Simulation summary

We ran r²SCAN+rVV10 with HSE06 band edges on an Ag₂F (101̄0)/ZnIn₂Se₄ (100) stack (remark: this method failed a lab check: a barrier's change between two metals on one substrate) and found that its Schottky barrier Φ_n is 0.605 eV and its Schottky barrier Φ_p is 1.21 eV.

When a MnAl (001)/GaSe (0001) [P6₃/mmc] stack is calculated with r²SCAN+rVV10 with HSE06 band edges (remark: this method failed a lab check: a barrier's change between two metals on one substrate), the Schottky barrier Φ_n is 1.31 eV and the Schottky barrier Φ_p is 0.480 eV.

We ran r²SCAN+rVV10 with HSE06 band edges on a Na (110)/TiPtSn (110) stack (remark: this method failed a lab check: a barrier's change between two metals on one substrate) and found that its Schottky barrier Φ_n is 0.892 eV and its Schottky barrier Φ_p is 0.314 eV.

When Ti(0001) on LaScO3(010) (orthorhombic perovskite structure) is calculated with r²SCAN+rVV10 with HSE06 band edges, the Schottky barrier Φ_n is 1.92 eV.

We ran r²SCAN+rVV10 with HSE06 band edges on a HfRu (111)/CdCl₂ (0001) stack (remark: this method failed a lab check: a barrier's change between two metals on one substrate) and found that its Schottky barrier Φ_n is 0.476 eV and its Schottky barrier Φ_p is 4.39 eV.

We ran r²SCAN+rVV10 with HSE06 band edges on a TiW (110) [bcc (110)]/Rb₂PtS₂ (011) stack (remark: this method failed a lab check: a barrier's change between two metals on one substrate) and found that its Schottky barrier Φ_n is 0.830 eV and its Schottky barrier Φ_p is 1.58 eV.

We ran r²SCAN+rVV10 with HSE06 band edges on an α-W (110)/InAs (110) stack (remark: this method failed a lab check: a barrier's change between two metals on one substrate) and found that its Schottky barrier Φ_n is -0.675 eV and its Schottky barrier Φ_p is 0.966 eV.

When the TiC (100)/ML WSSe (S side down) junction is calculated with r²SCAN+rVV10 with HSE06 band edges (remark: this method failed a lab check: a barrier's change between two contacts, against spectra), the Schottky barrier Φ_n is 0.593 eV and the Schottky barrier Φ_p is 1.34 eV.

We ran r²SCAN+rVV10 with HSE06 band edges on a monoclinic MoO₂ (100)/LiNbO₂ (0001) stack (remark: this method failed a lab check: a barrier's change between two metals on one substrate) and found that its Schottky barrier Φ_n is 2.25 eV and its Schottky barrier Φ_p is 0.114 eV.

When Fm-3m TaN(100) on Fm-3m KBr(100) is calculated with r²SCAN+rVV10 with HSE06 band edges (remark: this method failed a lab check: a barrier's change between two metals on one substrate), the Schottky barrier Φ_n is 1.38 eV and the Schottky barrier Φ_p is 4.13 eV.

We ran r²SCAN+rVV10 with HSE06 band edges on a Nb₃Pt (110)/t-HfO₂ (100) stack, coincidence cell 3 (remark: this method failed a lab check: a barrier's change between two metals on one substrate) and found that its Schottky barrier Φ_n is 1.55 eV and its Schottky barrier Φ_p is 4.76 eV.

We ran r²SCAN+rVV10 with HSE06 band edges on the Al (100)/ML WSSe (S side down) junction (remark: this method failed a lab check: a barrier's change between two contacts, against spectra) and found that its Schottky barrier Φ_n is 0.501 eV and its Schottky barrier Φ_p is 1.43 eV.